Simulation summary

DFT (r2SCAN) predicts that orthorhombic Ba3Al2Sn2(013) surface (space group Immm) (Ba-terminated, with Al beneath) has a surface energy per unit area of 0.7 J/m2. r2SCAN+rVV10 with HSE06 band edges predicts that O vacancy in C8H12Br2O4 (space group P21/c) (site 4e at 0.12 0.07 0.11, in equilibrium with the phases into which the crystal would decompose) (remark: Its formation energy is below zero at every Fermi level, so either the crystal takes up this defect in bulk, or a competing phase that would limit it isn't listed) has a formation energy at the VBM for charge state +1 of -0.11 eV, a formation energy at the VBM for charge state 0 of -0.51 eV, a formation energy at the VBM for charge state -1 of 4.11 eV and a formation energy at the VBM for charge state -2 of 9.87 eV. hybrid DFT (HSE06) predicts that tetragonal AgCuIn2S4(001) surface (space group I-42m) (terminated by a half-occupied layer of AgCu, with 2 S beneath, from the bulk band edges) has a VBM depth below vacuum of 5.6 eV. r2SCAN+rVV10 gives monoclinic Ba2SrSb2(100) surface (space group P21/c) (Sr-terminated, with Sb beneath) a Sr surface-atom displacement along the outward normal, referenced to the slab center of 0.12 Å. DFT (r2SCAN) predicts that orthorhombic CaMg2Pt(100) surface (space group Pnma) (terminated by 2 Mg, with Pt beneath) has a work function of 3.6 eV. hybrid DFT (HSE06) gives substitutional dysprosium on the copper site in monoclinic CuGaOS (space group P21/c) (remark: further charges may be stable; 4f levels left out) a (+1/+2) charge transition level above the VBM of 1.22 eV, a (+1/+2) charge transition level below the CBM of 0.12 eV, a (0/+1) charge transition level above the VBM of 1.31 eV and a (0/+1) charge transition level below the CBM of 0.03 eV. hybrid DFT (HSE06) gives a defect pair of substitutional yttrium on the hafnium site and substitutional indium on the hafnium site in baddeleyite-type HfO2 a μ_spin(q = -2) of 0 μB. DFT (r2SCAN) predicts that tetragonal Ba3Bi2O7 (space group I4/mmm) has a D(EF) with spin-orbit interaction of 0.15 per eV per atom. DFT (r2SCAN) predicts that a random alloy of YSc3Ir7Ge6 (space group Im-3m) has a formation enthalpy of -0.9 eV/atom. DFT (r2SCAN) gives the (100) surface of BaAl4Sb2O12 (space group I4/m) (ending in 3 O over Al4Sb2O6) a surface energy per unit area of 1.5 J/m2. DFT (r2SCAN) gives a defect pair of substitutional sulfur on the oxygen site and substitutional carbon on the oxygen site in monoclinic Ga2O3 a metastable (+2/+3) charge transition level above the VBM of 0.74 eV, a metastable (+1/+2) charge transition level above the VBM of 1.16 eV and a metastable (0/+1) charge transition level above the VBM of 0.84 eV. DFT (r2SCAN) predicts that Ta3B2 (space group P4/mbm) has a formation enthalpy of -0.7 eV/atom.